| compound | space group | case | theory | remark | result |
|---|---|---|---|---|---|
| CrFeNi4S8 | F-43m | - | AM05 | - | N(E) within ~0.4 eV of E_F 0.619 states/eV per atom |
| Cu2LaGe2 | #139 | zinc on the germanium site, substitution level 1/10 | GGA-PBE | - | N(E) within ~0.4 eV of E_F 0.335 states/eV per atom |
| SnAgSe2 | #166 | titanium on the tin site, with 14.3% titanium | GGA-PBE | - | N(E) within ~0.4 eV of E_F 0.308 states/eV per atom |
| HfTeHF | #47 | - | revTPSS | - | N(E) within ~0.4 eV of E_F 0.171 states/eV per atom |
| MoTaSSe3 | #156 | arsenic on the sulfur site, substitution level 1/4 | SCAN | - | N(E) within ~0.4 eV of E_F 0.345 states/eV per atom |
| Pd2Pt2SiGe3 | I4mm | - | LDA | - | N(E) within ~0.4 eV of E_F 0.221 states/eV per atom |
| double perovskite WCoBa2O6 | - | magnesium on the cobalt site, substitution level 1/4 | GGA-PBEsol | doubtful | N(E) within ~0.4 eV of E_F 0.254 states/eV per atom; spin polarisation near the Fermi level -94.37 % |
| 1T-TiS2 | - | scandium on the titanium site, 11.1% Sc-doped, under +3% (0001) epitaxial strain | r2SCAN+rVV10 | - | N(E) within ~0.4 eV of E_F 0.135 states/eV per atom |
| ordered ZrSe0.5Te1.5 | #156 | - | PBE+D3(BJ) | - | N(E) within ~0.4 eV of E_F 0.481 states/eV per atom |
| TaTiCN | #160 | antimony on the tantalum site, substitution level 1/7 | r²SCAN | - | N(E) within ~0.4 eV of E_F 0.307 states/eV per atom |
| Al4CuRh | #97 | neutral rhodium-site vacancy, cell size N_atoms = 24 | PW91 | - | N(E) within ~0.4 eV of E_F 0.418 states/eV per atom |
| GaAuLi2 | #216 | - | r²SCAN | - | N(E) within ~0.4 eV of E_F 0.291 states/eV per atom |
| GaAu2Li4As | #160 | neutral gold-on-lithium antisite (next to 3 As, 4 Au, 3 Ga and 4 Li), cell size N_atoms = 32 | GGA-PBE | - | N(E) within ~0.4 eV of E_F 0.237 states/eV per atom |
| Ge4Si3C | #160 | neutral silicon-on-carbon antisite, cell size N_atoms = 32 | r²SCAN | - | N(E) within ~0.4 eV of E_F 0.092 states/eV per atom |
| Cu3Co | #221 | - | GGA-PBE | doubtful | N(E) within ~0.4 eV of E_F 1.053 states/eV per atom; spin polarisation near the Fermi level -70.36 % |
| ordered Sn0.5Ge0.5 | #156 | antimony on the germanium site (site 1 of 3), substitution level 1/12 | LDA+SOC | - | N(E) within ~0.4 eV of E_F 0.191 states/eV per atom |